Computed values

Formula	System	Theory	Remark	Result
single Mo adatom on Rh(111) covered by one pseudomorphic Ir layer	-	transition-state theory on RPBE with PBEsol's prefactor	not checked against measurements; the added element's arrangement is assumed	adatom hop rate per path along the easy diffusion direction at 25 °C 6200 s⁻¹; adatom hop rate per path along the easy diffusion direction at 100 °C 360000 s⁻¹; adatom hop rate per path along the easy diffusion direction at 250 °C 3.7e+07 s⁻¹; adatom hop rate per path along the easy diffusion direction at 400 °C 4.8e+08 s⁻¹
dissociation of adsorbed Mo(NH$_3$)(OH) into adsorbed Mo(NH$_2$)(OH) and H on Mo/N-terminated β-Mo$_2$N(001)	-	optB88-vdW//rev-vdW-DF2	this method puts whole depositions too far uphill; the program warned about an electronic state	ΔE$_r$ (each adsorbed species calculated separately) -1.13 eV
low-density amorphous structure of InGaZnO$_4$ at 5.24 grams per cubic centimetre	O atom (bonded to 2 In, 1 Ga and 1 Zn; 3.17 Å from the defect) (the lower in coupling of 2 such) at an O vacancy (charge +2; the missing O was bonded to 2 Ga and 1 Zn; nearest metals Zn at 2.3 Å, Ga at 2.5 Å, Ga at 2.7 Å, In at 3.3 Å and Ga at 3.8 Å)	DFT (r2SCAN)	such values missed their lab check; a learned potential made the glass; includes a lasting rearrangement of the glass	C_Q (e²qQ/h) of ¹⁷O -3.35 MHz; asymmetry parameter η of the electric field gradient tensor 0.56
hydroxylated β-Ga2O3(010), with 5.8 terminal OH and 5.8 bridging OH per nm²	reaction O-GaEt2* + H2O → O-GaEt(OH)* + C2H6 (co-reactant's ligand exchange; following O-H* + GaEt3 → O-GaEt2* + C2H6; the grafted Ga is bonded to one O and one OH of the surface), 1.37 nm² cell	transition-state theory on HSE06-D3(BJ)//r2SCAN+rVV10	r2SCAN+rVV10 missed its lab check on barriers; a higher saddle may lie on the way; a lower path may exist; the barrier may be largely the molecule's release from another site	log₁₀ of the first-order rate constant for reaction from the adsorbed state, in s⁻¹, at 300 °C 1.0; log₁₀ of the first-order rate constant for reaction from the adsorbed state, in s⁻¹, at 400 °C 2.7
CoSi$_2$(111) without adsorbates, its outer trilayer consisting of one Co plane between two Si planes	Cl atom (bonded to Si and Co of the surface) of reacted SiH3Cl (split into SiH3 (on Co and Si) and Cl (on Co and Si)), at a coverage of 0.91/nm²	PBEsol ΔSCF on r2SCAN+rVV10 geometries	its lab check passed, but had no case like this; other products may be lower	Cl 2p3/2 core-level binding energy (CLBE, Fermi-level reference, aligned to one measured peak) 198.88 eV
(2×1)-reconstructed Si$_{0.5}$Ge$_{0.5}$(100) surface with each dimer atom terminated by one hydrogen atom	etch step (*Ge)(*Si)Si(OH)2 + H2O(g) → (*Si)Si(OH)3 + *GeH (H2O breaking the Si-Ge back bond; once the site has reacted with 1 H2O), at the Si that starts bonded to O at 1.64, O at 1.65, Si at 2.36 and Ge at 2.40 Å, whose 2.40 Å bond breaks, 1.22 nm² cell	r2SCAN+rVV10	one random arrangement of the alloy	final-state length of the newly formed Si–O bond 1.64 Å; final-state length of the newly formed Ge–H bond 1.54 Å
an isolated pair of neutral Zn and Ag atoms	lowest electronic state found, spin-unrestricted	scalar-relativistic PBE0	unlike r2SCAN's	net number of unpaired electrons at 0.5 Å 1
organosilicate glass (SiCOH) with one methyl group to each Si (modelled as Si22C22O33H66)	reaction Si-O + NH3 → Si-NH2 + H-O of one molecule with one Si-O bond, at one 1.63 Å bond picked for a low transition state, with the attacked Si bonded to 3 O and 1 C, and the leaving O to 2 Si at an angle of 140° to the bond, in the product	r2SCAN+rVV10	the glass is a bond-switching model	Bader charge on Si at the site of attack 3.12 e; net Bader charge on the departing O -1.49 e; q$_{Bader}$(N of the molecule) -1.63 e; Bader charge on the transferred H atom 0.64 e
magnesium oxide	O interstitial ($\mathrm{O_{i}}$), charge 0, atom: O with 1 O at 1.43 Å and 3 Mg at 1.92 Å, part of the defect	DFT (r2SCAN)	-	ground-state partial charge on oxygen from Bader analysis -0.85 e; Δq$_{Bader}$(O) relative to the pristine bulk 0.82 e
the aqueous half-reaction [VOCl2(H2O)3] + H⁺ + e⁻ ⇌ [VCl2(OH)(H2O)3]	-	LC-ωPBE-D3(BJ)/SMD//B3LYP-D4 with no outer waters	the same calculation in ωB97M-V/SMD missed its lab check; the method's mean absolute error on like measurements is 0.44 V	standard electrode potential relative to the standard hydrogen electrode (SHE) 0.49 V
O adatom on N/Ti-terminated TiN(100)	-	rev-vdW-DF2	this method missed its lab check	formation energy relative to H$_2$O(g) and H$_2$(g) -0.61 eV
vitreous Si$_4$O$_5$N$_2$	one Cl2 molecule, at the bottleneck of one cell, ring of 6 Si, 3 N and 3 O atoms, centered 1.85 Å from the nearest atom of the unperturbed glass, shortest Cl–Si distance 2.66 Å	r2SCAN+rVV10	a learned potential made the glass; for the intact gas, which may also react with the glass	hop length d over the migration barrier 1.8 Å; max net atomic shift over the hop (glass atoms only) 0.5 Å; diffusion barrier of that individual hop from its less stable site, with coarser settings 0.05 eV; energy barrier for that single jump from its lower-energy side at coarser settings 0.87 eV